Calculations on Pt2PdCoN (No. 123) with HSE12s (remark: doubtful: it relaxed to a cell whose proportions differ from the given one's by over 8%) yield a lowest optical phonon at the zone centre (negative if imaginary) of -85.77 cm⁻¹.
With rigid-ion Morse (force field), we obtain for MgSnO3 (magnesium metastannate) (No. 155) a lowest optical phonon at the zone centre (negative if imaginary) of 182.5 cm⁻¹.
Calculations on Li2BaGeSe2S2 (Fmm2) (on the lattice of Li2PbGeSe2S2) with HSE06 hybrid DFT yield a lowest optical phonon at the zone centre (negative if imaginary) of 70.77 cm⁻¹.
With PET-OMat-S (machine-learned potential), we obtain for Si3Ge7 (No. 160) (-2% isotropic strain within the (0001) plane) a lowest optical phonon at the zone centre (negative if imaginary) of 47.11 cm⁻¹.
Calculations on NiAs-type aluminum arsenide (No. 194) (ε_[0001] = +2%, uniaxial) with r2SCAN meta-GGA yield a lowest optical phonon at the zone centre (negative if imaginary) of 156.0 cm⁻¹.
Calculations on VMn2Al (Fm-3m) with DFT (PBEsol) (remark: doubtful) yield a lowest optical phonon at the zone centre (negative if imaginary) of 256.6 cm⁻¹.
With SevenNet-l3i5 (machine-learned potential), we obtain for HfMgN2 (No. 166) (pressure: 5 GPa) a lowest optical phonon at the zone centre (negative if imaginary) of 169.6 cm⁻¹.
Calculations on MgTe (magnesium telluride) (No. 136) (pressure: 4 GPa) with DFT (PBEsol) (remark: doubtful: the result may have an error that comes from the set-up or the analysis) yield a lowest optical phonon at the zone centre (negative if imaginary) of 29.43 cm⁻¹.
Calculations on YInO3 (yttrium indium oxide) (No. 62) (-1.5% isotropic strain within the (001) plane) with DFT (PBEsol) yield a lowest optical phonon at the zone centre (negative if imaginary) of -37.68 cm⁻¹.
With PET-OMat-S (machine-learned potential), we obtain for In5Mg3Ir4 (No. 215) a lowest optical phonon at the zone centre (negative if imaginary) of 62.25 cm⁻¹.
With rev-vdW-DF2, we obtain for B1 barium telluride (+3% isotropic strain within the (110) plane) a lowest optical phonon at the zone centre (negative if imaginary) of 75.22 cm⁻¹.
With PET-MAD-S 1.6+D3(BJ) (machine-learned potential), we obtain for NaCsSeF6 (No. 149) a lowest optical phonon at the zone centre (negative if imaginary) of 28.90 cm⁻¹.
Calculations on Ge4RuP4 (No. 1) (-1.5% isotropic strain within the (001) plane) with HSE06 hybrid DFT yield a lowest optical phonon at the zone centre (negative if imaginary) of 141.4 cm⁻¹.
With r2SCAN meta-GGA, we obtain for alpha-quartz silica (No. 154) (applied [1-100]–[0001] shear of +2.25%) a lowest optical phonon at the zone centre (negative if imaginary) of 127.8 cm⁻¹.
Calculations on FeB-type TiSi (Pnma) (+1.6% biaxial strain in the (100) plane) with r2SCAN meta-GGA yield a lowest optical phonon at the zone centre (negative if imaginary) of 170.1 cm⁻¹.
Calculations on Ge2Sn3 (No. 160) with DFT-LDA yield a lowest optical phonon at the zone centre (negative if imaginary) of 31.68 cm⁻¹.
Calculations on InAgPdHf (No. 216) with HSE06 hybrid DFT yield a lowest optical phonon at the zone centre (negative if imaginary) of 101.3 cm⁻¹.
With vdW-DF-C09, we obtain for RhRuBa2Ge2 (No. 115) a lowest optical phonon at the zone centre (negative if imaginary) of 79.45 cm⁻¹.
Calculations on AlB3N4 (No. 215) (ε_[111] = -3%, uniaxial) with r2SCAN meta-GGA yield a lowest optical phonon at the zone centre (negative if imaginary) of 468.2 cm⁻¹, a mean lattice thermal conductivity at 300 K of 147.2 W/(m K), a lattice thermal conductivity across the c axis at 300 K of 138.1 W/(m K), a lattice thermal conductivity along the c axis at 300 K of 165.4 W/(m K) and a mean lattice thermal conductivity at 300 K with a single isotope of each element of 155.8 W/(m K).
With BEEF-vdW, we obtain for GaIn3 (No. 221) a lowest optical phonon at the zone centre (negative if imaginary) of 50.04 cm⁻¹.
Calculations on CoB (cobalt monoboride) (No. 63) with MACE-MPA-0 (machine-learned potential) yield a lowest optical phonon at the zone centre (negative if imaginary) of 195.7 cm⁻¹.
With r2SCAN meta-GGA, we obtain for Ge3Si7 (No. 160) a lowest optical phonon at the zone centre (negative if imaginary) of 66.11 cm⁻¹.
With EAM (force field), we obtain for Cu4Ti3 (No. 139) (remark: doubtful: it relaxed to a cell whose proportions differ from the given one's by over 8%) a lowest optical phonon at the zone centre (negative if imaginary) of 98.49 cm⁻¹.
With PET-OMat-S (machine-learned potential), we obtain for Ni2AuIn (P4/mmm) a lowest optical phonon at the zone centre (negative if imaginary) of 91.75 cm⁻¹.